[DFT-r2SCAN] Ni2RhPt (space group No. 139): nearest-neighbour Ni–Pt distance = 2.60 Å, nearest-neighbour Ni–Rh distance = 2.60 Å